DFT results

O vacancy near the SiO2/polar-Al0.25Ga0.75N interfaces, 4.7 Å into amorphous SiO2 from interface 2 (N face, (000-1), of Al0.25Ga0.75N), site bonded to 2 Si
functional: TASK
remark: one site in one model; a metastable level in HSE06; its rebonding leaves an atom further out short of a bond; the same calculation in HSE06 missed its lab check
Fermi level position above the Al0.25Ga0.75N VBM where the stable charge state changes between +2 and +1: 1.89 eV
Fermi level position above the Al0.25Ga0.75N VBM where the stable charge state changes between +1 and 0: 0.66 eV